With r2SCAN+rVV10//rev-vdW-DF2, we obtain for the reaction Ni(Me-amd)2* → Ni(CH3NC(CH3)NCH2)(Me-amd)* + H* on Ni/Si-terminated NiSi(111) precovered with 3.9 I per nm² (1.54 nm² cell, Me-amd: N,N'-dimethylacetamidinate) (remark: the same calculation in rev-vdW-DF2 missed its lab check on clean surfaces' barriers; the surface itself rearranges; the layer rearranges into a higher form than its reference, and a lower one may exist; an adsorbed state may be short-lived; it may split as it lands; the barrier may be far too high, as the path may not begin at the reactant's lowest pose) a forward activation barrier from the adsorbed reactant of 1.24 eV.